| crystal | space group | case | functional | remark | result |
|---|---|---|---|---|---|
| InSn₂Se₄ | I4̄2d | neutral missing In atom, 28-site supercell | GGA-PBEsol | - | average outward breathing displacement of the defect's nearest neighbours 0.362 Å; maximum change in position of a host atom 0.476 Å |
| Sc₂CoAl₈ | P4/mmm | neutral native Al interstitial, supercell size: 33 atoms, reference: pure elements | MS1 | doubtful: it includes the strain energy of another functional's geometry | ΔEf 1.47 eV |
| BaSrW₂O₈(100) surface | I4̄m2 | 3.9 Å slab | HSE | - | VBM depth below vacuum 8.14 eV |
| Hf3Ti2TaN6 | C2/m | (010) surface, 9.3 Å film | GGA-PBEsol | - | N(E) within ~0.2 eV of EF 0.438 states/eV per atom |
| CaAsSe3 | P1 | Si substituting for As (site 1 of 2), 1 in 6 | r²SCAN | doubtful: it includes the strain energy of another functional's geometry | substitution energy E_sub 0.34 eV |
| Pt₂IBr₂Cl₃ | Cc | - | GGA-PBEsol | - | heat of formation -0.44 eV per atom |
| TaNiTe₂ | Pmna | isolated sheet, 1L | r2SCAN+D3(BJ) | - | electron work function 4.37 eV |
| Al3PAs2 | C2 | (100) surface, 5.9 Å film | HSE | - | calculated bandgap energy 0.88 eV |
| ScTaS₄ | P2/m | - | HSE06+D3 | - | average interlayer distance d 5.912 Å |
| InAl₂NAs₂(010) surface | Cm | 7.5 Å slab | HSE | - | VBM depth below vacuum 5.44 eV |
| KAsH | P1 | - | GGA-PBEsol | doubtful | direction-averaged hole mass mh (harmonic mean) 1.424 m₀ |
| BaGd₂PdO₅ | P4/mbm | Rb at the Ba position, 1/4 substitution | HSE | - | calculated largest gap near EF 3.749 eV; calculated energy gap between occupied and unoccupied states 0.000 eV; total spin magnetic moment of the cell 55 Bohr magnetons; maximum site-projected spin moment 6.848 Bohr magnetons |
| HfMn | Fd-3m | Y substituting for Hf, 1 in 12 | r2SCAN+rVV10 | doubtful: it includes the strain energy of another functional's geometry | substitution energy E_sub -0.50 eV |
| IrCu | - | (110)-cut slab, thickness ≈ 8 Å, indexed as {110} in the underlying tetragonal cell, Ag substituted for the outermost Cu | HSE | - | electron work function 4.93 eV |
| SrInP | P3m1 | Zn at the In position, 1/9 substitution | GGA-PBEsol | - | calculated energy gap between occupied and unoccupied states 0.000 eV |
| ScZrNi₂(110) surface | Fm3̄m | 8.9 Å slab | r²SCAN | - | N(E) within ~0.2 eV of EF 0.873 states/eV per atom |